polar orthorhombic (space group No. 29) ZrO2 with Si on 3.12% of cation sites and uncompensated V_O on 1.56% of the O sublattice (zero external stress, single Zr31SiO63 SQS cell, concerted ferroelectric switching via tetragonal geometry) was studied in r2SCAN+rVV10, where its volume per cation site (TS) equals 33.86 Å3 and its theoretical band gap E_g (at the transition state) equals 1.46 eV.
Within rev-vdW-DF2, a 4-layer stack of H-MoTe2 in AbA BcB CaC AbA stacking (sites lettered from the bottom, anions in capitals) (remark: not checked against measurements) is found to have a lattice parameter fixed to that of the isolated monolayer of 3.523 angstrom, an E_b per interface of 22.79 meV/Å^2, a Δφ (electrostatic potential in vacuum, above minus below) of -175.8 mV and a vertical 2D polarization (up is positive) of -1.557 pC/m.